Crystal  Symmetry  System  Method  Directionally averaged lattice thermal conductivity κl at 300 K from the phonon BTE with PBEsol force constants [W/(m·K)]  Phonon thermal conductivity κph in the direction where it is lowest, from the Boltzmann equation with the PBEsol functional at 300 K [W/(m·K)]  Lattice thermal conductivity anisotropy κ_max/κ_min at 300 K (PBEsol, BTE)  Average fractional linewidth Γ/ω at T = 300 K from the phonon BTE with PBEsol force constants [%]  Fraction of lattice thermal conductivity due to wave-like tunneling at 300 K from the Boltzmann transport equation with PBEsol [%]
Tb₂SeS₂  Immm  temperature: 300  Boltzmann equation in PBEsol  5.42  3.29  2.02  2.29  1.46